compound	symmetry	case	functional	remark	result
HfNi4Pt	F-43m	+3.38% shear strain between [001] and [110]	PET-OMAD-S (machine-learned potential)	-	energy relative to the unstrained structure 4.552 meV/atom; τ_shear 3.522 GPa
RuScZn5	P4/mmm	+1.2% biaxial strain in the (001) plane	MACE-MPA-0 (machine-learned potential)	doubtful: it relaxed to a cell whose proportions differ from the given one's by over 8%	energy relative to the unstrained structure 0.903 meV/atom; mean in-plane stress (negative in compression) 0.713 GPa
AsIn6N4P	P3m1	-2% biaxial strain in the (0001) plane	DFT-PBEsol	doubtful	energy relative to the unstrained structure 8.617 meV/atom
GeInTe3	R-3	-1.5% biaxial strain in the (0001) plane	r²SCAN+D3(BJ)	-	energy relative to the unstrained structure 4.576 meV/atom; mean in-plane stress (negative in compression) -1.528 GPa